According to r2SCAN meta-GGA, an In atom (bonded to 5 O; to 6 O without the defect; 2.51 Å from the defect) at an O vacancy (charge +2; the missing O was bonded to 4 In; nearest metals In at 2.2 Å, In at 2.5 Å, In at 2.5 Å, In at 2.6 Å and In at 3.1 Å) in amorphous indium gallium zinc oxide with an atomic ratio of In:Ga:Zn = 4:1:1 (remark: such values missed their lab check, which had only other elements; a learned potential made the glass) has a C_Q (e²qQ/h) of ¹¹⁵In of 195 MHz and an electric field gradient asymmetry parameter of 0.42. According to r2SCAN meta-GGA, an In atom (bonded to 6 O at 2.08 to 2.36 Å) (the higher in coupling of 2 such) in amorphous In-Ga oxide (In:Ga = 2:1) (defect-free, quenched sample 4) (remark: such values missed their lab check, which had only other elements; a learned potential made the glass; the sign means little, as η is near 1) has a C_Q (e²qQ/h) of ¹¹⁵In of 131 MHz and an electric field gradient asymmetry parameter of 0.95. According to r2SCAN meta-GGA, an In atom (bonded to 5 O at 2.09 to 2.18 Å) in a-InZnO (In:Zn = 2:1) (defect-free, quenched sample 5) (remark: such values missed their lab check, which had only other elements; a learned potential made the glass) has a C_Q (e²qQ/h) of ¹¹⁵In of 156 MHz and an electric field gradient asymmetry parameter of 0.81. According to r2SCAN meta-GGA, an In atom (bonded to 5 O; 2.40 Å from the defect) at an O vacancy with one H 3.2 Å away (charge -1; as H on metal; the missing O was bonded to 4 In; the metals nearest to the vacant site are In at 1.8 Å, In at 1.8 Å, In at 2.4 Å, In at 3.8 Å and In at 3.8 Å) in a-InGaO (In:Ga = 3:1) (remark: such values missed their lab check, which had only other elements; a learned potential made the glass; metals trap two of the electrons, and in HSE06 such forms are almost never as stable as charge +1; the sign means little, as η is near 1) has a C_Q (e²qQ/h) of ¹¹⁵In of 235 MHz and an electric field gradient asymmetry parameter of 0.93. According to r2SCAN meta-GGA, an In atom (bonded to 5 O and 1 H; to 5 O without the defect; 2.04 Å from the defect) at interstitial H (charge -1; as H on metal; nearest metals In at 1.9 Å, In at 2.0 Å, In at 2.8 Å, Zn at 3.0 Å and In at 3.2 Å) in a-InZnO (In:Zn = 5:1) (remark: such values missed their lab check, which had only other elements; a learned potential made the glass; usually not the lowest form at this charge; includes a lasting rearrangement of the glass) has a C_Q (e²qQ/h) of ¹¹⁵In of 159 MHz and an electric field gradient asymmetry parameter of 0.18. At the r2SCAN meta-GGA level, an In atom (with a share of the trapped electrons; neighbours O at 2.14, 2.15 and 2.24 Å; nearest metal Zn at 2.52 Å; 1.83 Å from the defect) at an O vacancy with one H 2.7 Å away (charge -1; as H on metal; the missing O was bonded to 1 In, 1 Ga and 1 Zn; the metals nearest to the vacant site are Zn at 1.8 Å, In at 1.8 Å, In at 2.8 Å, In at 2.9 Å and Ga at 3.1 Å) in amorphous indium gallium zinc oxide with an atomic ratio of In:Ga:Zn = 4:2:3 (remark: such values missed their lab check, which had only other elements; a learned potential made the glass; metals trap two of the electrons, and in HSE06 such forms are almost never as stable as charge +1) shows a C_Q (e²qQ/h) of ¹¹⁵In of -454 MHz and an electric field gradient asymmetry parameter of 0.34. According to HSE06 on r2SCAN geometries, an In atom (bonded to 5 O at 2.10 to 2.19 Å) in a-InZnO (In:Zn = 1:3) (defect-free, quenched sample 6) (remark: such values missed their lab check, which had only other elements; a learned potential made the glass) has a C_Q (e²qQ/h) of ¹¹⁵In of 156 MHz. According to HSE06 on r2SCAN geometries, an In atom (bonded to 5 O at 2.00 to 2.31 Å) in amorphous In-Ga-Zn oxide (In:Ga:Zn = 1:3:6) (defect-free, quenched sample 8) (remark: such values missed their lab check, which had only other elements; a learned potential made the glass) has a C_Q (e²qQ/h) of ¹¹⁵In of -403 MHz. At the LAK on r2SCAN geometries level, an In atom (bonded to 5 O; to 6 O without the defect; 3.05 Å from the defect) at interstitial H (charge +1; as a hydroxyl; nearest metals Ga at 2.4 Å, Ga at 2.5 Å, In at 3.0 Å, Ga at 3.2 Å and Ga at 3.3 Å) in a-InGaO (In:Ga = 1:2) (remark: such values missed their lab check, which had only other elements; a learned potential made the glass; includes a lasting rearrangement of the glass) shows a C_Q (e²qQ/h) of ¹¹⁵In of 247 MHz. At the r2SCAN meta-GGA level, an In atom (bonded to 5 O; 2.66 Å from the defect) at interstitial H (charge +1; as a hydroxyl; nearest metals Zn at 2.5 Å, Zn at 2.5 Å, In at 2.7 Å, In at 2.7 Å and In at 2.7 Å) in amorphous indium gallium zinc oxide with an atomic ratio of In:Ga:Zn = 1:1:2 (remark: such values missed their lab check, which had only other elements; a learned potential made the glass; includes a lasting rearrangement of the glass) shows a C_Q (e²qQ/h) of ¹¹⁵In of -248 MHz and an electric field gradient asymmetry parameter of 0.75. At the HSE06 on r2SCAN geometries level, an In atom (bonded to 5 O and 1 H; to 6 O without the defect; 2.13 Å from the defect) at an O vacancy holding one H (charge +1; as H on metal; the missing O was bonded to 4 In; nearest metals In at 2.0 Å, In at 2.3 Å, In at 2.4 Å, In at 2.8 Å and In at 4.0 Å) in a-In2O3 (remark: such values missed their lab check, which had only other elements; a learned potential made the glass) shows a C_Q (e²qQ/h) of ¹¹⁵In of -248 MHz. According to HSE06 on r2SCAN geometries, an In atom (bonded to 6 O; 3.69 Å from the defect) at an O vacancy with one H 2.8 Å away (charge -1; as H on metal; the missing O was bonded to 3 In; the metals nearest to the vacant site are In at 1.6 Å, In at 1.8 Å, In at 2.3 Å, In at 3.2 Å and Ga at 3.6 Å) in amorphous indium gallium zinc oxide with an atomic ratio of In:Ga:Zn = 3:1:1 (remark: such values missed their lab check, which had only other elements; a learned potential made the glass; it may ionize in a larger cell; metals trap two of the electrons, and in HSE06 such forms are almost never as stable as charge +1) has a C_Q (e²qQ/h) of ¹¹⁵In of -289 MHz. According to r2SCAN meta-GGA, an In atom (bonded to 6 O; 2.67 Å from the defect) at interstitial H (charge +1; as a hydroxyl; nearest metals Zn at 2.4 Å, Ga at 2.4 Å, In at 2.4 Å, Zn at 2.6 Å and In at 2.7 Å) in amorphous In-Ga-Zn oxide (In:Ga:Zn = 2:1:3) (remark: such values missed their lab check, which had only other elements; a learned potential made the glass; includes a lasting rearrangement of the glass) has a C_Q (e²qQ/h) of ¹¹⁵In of 222 MHz and an electric field gradient asymmetry parameter of 0.29. At the r2SCAN meta-GGA level, an In atom (bonded to 5 O; 3.31 Å from the defect) at interstitial H (charge +1; as a hydroxyl; nearest metals Ga at 2.6 Å, In at 2.7 Å, In at 2.8 Å, In at 2.9 Å and Zn at 3.3 Å) in amorphous In-Ga-Zn oxide (In:Ga:Zn = 5:1:6) (remark: such values missed their lab check, which had only other elements; a learned potential made the glass) shows a C_Q (e²qQ/h) of ¹¹⁵In of 270 MHz and an electric field gradient asymmetry parameter of 0.56. At the r2SCAN meta-GGA level, an In atom (bonded to 5 O; 2.92 Å from the defect) at interstitial H (charge -1; as H on metal; nearest metals Zn at 1.6 Å, Zn at 1.7 Å, In at 2.9 Å, In at 2.9 Å and Zn at 3.0 Å) in amorphous In-Ga-Zn oxide (In:Ga:Zn = 1:1:4) (remark: such values missed their lab check, which had only other elements; a learned potential made the glass; usually not the lowest form at this charge) shows a C_Q (e²qQ/h) of ¹¹⁵In of -258 MHz and an electric field gradient asymmetry parameter of 0.50. At the r2SCAN meta-GGA level, an In atom (bonded to 6 O; 3.90 Å from the defect) at an O vacancy holding one H (charge -1; as H on metal; the missing O was bonded to 3 In and 1 Ga; nearest metals Ga at 1.7 Å, In at 2.0 Å, In at 2.4 Å, In at 2.7 Å and In at 2.9 Å) in a-InGaO (In:Ga = 1:1) (remark: such values missed their lab check, which had only other elements; a learned potential made the glass; the structure isn't a minimum in HSE06; it may ionize in a larger cell; metals trap two of the electrons, and in HSE06 such forms are almost never as stable as charge +1; the sign means little, as η is near 1) shows a C_Q (e²qQ/h) of ¹¹⁵In of -199 MHz and an electric field gradient asymmetry parameter of 0.92. At the HSE06 on r2SCAN geometries level, an In atom (neighbours O at 2.08, 2.12, 2.15 and 2.30 Å; H at 1.82 Å; nearest metal Ga at 3.18 Å; 1.82 Å from the defect) at an O vacancy holding two H (charge 0; as two H on metals; the missing O was bonded to 2 In and 2 Ga; nearest metals Ga at 2.2 Å, In at 2.3 Å, In at 2.4 Å, Ga at 2.5 Å and In at 3.4 Å) in amorphous indium gallium zinc oxide with an atomic ratio of In:Ga:Zn = 2:3:1 (remark: such values missed their lab check, which had only other elements; a learned potential made the glass) shows a C_Q (e²qQ/h) of ¹¹⁵In of 143 MHz and an electric field gradient asymmetry parameter of 0.48. At the LAK on r2SCAN geometries level, an In atom (bonded to 5 O; 3.98 Å from the defect) at an O vacancy holding one H (charge +1; as H on metal; the missing O was bonded to 1 In and 3 Zn; nearest metals Zn at 1.9 Å, Zn at 1.9 Å, In at 2.4 Å, Zn at 2.8 Å and In at 3.0 Å) in a-InZnO (In:Zn = 1:2) (remark: such values missed their lab check, which had only other elements; a learned potential made the glass; includes a lasting rearrangement of the glass) shows a C_Q (e²qQ/h) of ¹¹⁵In of 223 MHz. According to r2SCAN meta-GGA, an In atom (bonded to 5 O and 1 H; to 6 O without the defect; 2.35 Å from the defect) at an O vacancy with one H 3.4 Å away (charge -1; as H on metal; the missing O was bonded to 3 In and 1 Ga; the metals nearest to the vacant site are Ga at 1.5 Å, Zn at 1.9 Å, Ga at 2.2 Å, Zn at 3.2 Å and Ga at 3.3 Å) in a-InGaZnO4 (remark: such values missed their lab check, which had only other elements; a learned potential made the glass; metals trap two of the electrons, and in HSE06 such forms are almost never as stable as charge +1) has a C_Q (e²qQ/h) of ¹¹⁵In of -183 MHz and an electric field gradient asymmetry parameter of 0.70. At the HSE06 on r2SCAN geometries level, an In atom (with a share of the trapped electrons; neighbours O at 2.14, 2.15 and 2.26 Å; nearest metal In at 2.85 Å; 2.05 Å from the defect) at an O vacancy (charge 0; the missing O was bonded to 3 In and 1 Zn; nearest metals In at 2.1 Å, In at 2.1 Å, Zn at 2.6 Å, In at 2.9 Å and Zn at 3.7 Å) in amorphous In-Ga-Zn oxide (In:Ga:Zn = 10:1:1) (remark: such values missed their lab check, which had only other elements; a learned potential made the glass; the sign means little, as η is near 1) shows a C_Q (e²qQ/h) of ¹¹⁵In of 364 MHz and an electric field gradient asymmetry parameter of 0.92. According to r2SCAN meta-GGA, an In atom (bonded to 6 O; 3.90 Å from the defect) at an O vacancy (charge 0; the missing O was bonded to 3 Ga; nearest metals Ga at 1.9 Å, Ga at 2.2 Å, Ga at 2.4 Å, Ga at 2.6 Å and Ga at 3.9 Å) in a-InGaO (In:Ga = 1:5) (remark: such values missed their lab check, which had only other elements; a learned potential made the glass; the sign means little, as η is near 1) has a C_Q (e²qQ/h) of ¹¹⁵In of 150 MHz and an electric field gradient asymmetry parameter of 0.95. At the HSE06 on r2SCAN geometries level, an In atom (bonded to 5 O; to 6 O without the defect; 2.44 Å from the defect) at an O vacancy (charge +2; the missing O was bonded to 2 In and 1 Ga; nearest metals Ga at 2.0 Å, In at 2.4 Å, In at 2.4 Å, Zn at 3.1 Å and Ga at 3.3 Å) in amorphous In-Ga-Zn oxide (In:Ga:Zn = 2:1:2) (remark: such values missed their lab check, which had only other elements; a learned potential made the glass) shows a C_Q (e²qQ/h) of ¹¹⁵In of -269 MHz. At the r2SCAN meta-GGA level, an In atom (bonded to 5 O; to 4 O without the defect; 3.85 Å from the defect) at interstitial H (charge -1; as a hydroxyl; nearest metals Ga at 2.4 Å, Ga at 2.5 Å, In at 2.5 Å, Ga at 3.3 Å and Ga at 3.5 Å) in amorphous In-Ga-Zn oxide (In:Ga:Zn = 1:4:1) (remark: such values missed their lab check, which had only other elements; a learned potential made the glass; the structure isn't a minimum in HSE06; metals trap two of the electrons, and in HSE06 such forms are almost never as stable as charge +1; includes a lasting rearrangement of the glass) shows a C_Q (e²qQ/h) of ¹¹⁵In of -254 MHz and an electric field gradient asymmetry parameter of 0.25. According to HSE06 on r2SCAN geometries, an In atom (bonded to 6 O; 3.98 Å from the defect) at an O vacancy with one H 3.6 Å away (charge -1; as H on metal; the missing O was bonded to 1 Ga and 3 Zn; the metals nearest to the vacant site are Zn at 1.2 Å, Ga at 1.6 Å, Zn at 2.4 Å, Ga at 3.0 Å and Ga at 3.5 Å) in amorphous indium gallium zinc oxide with an atomic ratio of In:Ga:Zn = 1:3:2 (remark: such values missed their lab check, which had only other elements; a learned potential made the glass; metals trap two of the electrons, and in HSE06 such forms are almost never as stable as charge +1) has a C_Q (e²qQ/h) of ¹¹⁵In of -363 MHz.